α-quartz SiO2 in P3221, vacancy of Si next to interstitial Li, charge -2, spin 1/2, about C1 symmetry, nucleus: Li with 4 O at 1.79 to 1.89 Å, part of the defect, 1.89 Å from the atom with the most spin by r²SCAN on HSE06 geometries (remark: HSE06, which gave the structure, may spread the hole too far) -> isotropic ⁷Li hyperfine coupling a -5.09 MHz, axial ⁷Li hyperfine coupling b (A∥ = a + 2b) 2.25 MHz, quadrupole coupling eQVzz/h of ⁷Li -0.23 MHz, net spin on the atom (in its Voronoi cell) -0.005 electrons